Simulation summary

Crystal & Space group & System & Functional & Remark & Result \\
\hline
Co2Al9 & P21/c & on the lattice of Ir2Al9 & AM05 & - & N(E) within ~0.4 eV of EF 0.304 states/eV per atom \\
Sn2Hg2S2TeSe & Pmm2, no. 25 & - & DFT (PBE) & - & N(E) within ~0.4 eV of EF 0.344 states/eV per atom \\
Pb3Sc5 & P63/mcm, no. 193 & - & optB88-vdW & - & N(E) within ~0.4 eV of EF 0.783 states/eV per atom \\
TaWMo2S8 & Pmm2 & +1.2% uniaxial strain along [100] & GFN1-xTB (tight binding) & - & N(E) within ~0.4 eV of EF 0.273 states/eV per atom; energy difference ΔE with respect to the unstrained lattice 1.211 meV atom⁻¹; uniaxial normal stress (compression negative) 1.740 GPa \\
LiAg5F6 & P-3m1, no. 164 & - & DFT (PBEsol) & doubtful & N(E) within ~0.4 eV of EF 0.093 states/eV per atom \\
Ta12Pt2AgAl & P2/m & on the lattice of Mo12Pt2AgAl & LAK & - & N(E) within ~0.4 eV of EF 0.768 states/eV per atom \\
SnRu2Ba3O9 & Cmmm, no. 65 & - & DFT (PBEsol) & - & N(E) within ~0.4 eV of EF 0.386 states/eV per atom; spin polarisation of the electronic states near the Fermi level -9.40 %; largest atomic spin magnetic moment 1.355 Bohr magnetons \\
TaHfC2 & Pm, no. 6 & +3% shear, axes [001] and [010] & DFT (PBE) & - & N(E) within ~0.4 eV of EF 0.254 states/eV per atom; energy difference ΔE with respect to the unstrained lattice 7.745 meV atom⁻¹; tangential stress 6.936 GPa \\